TiLiNaF6 (#149); r2SCAN (remark: doubtful: it includes the strain energy of another functional's geometry); energy of mixing from Li2TiF6 and Na2TiF6 in the P-31m structure 16.62 meV/atom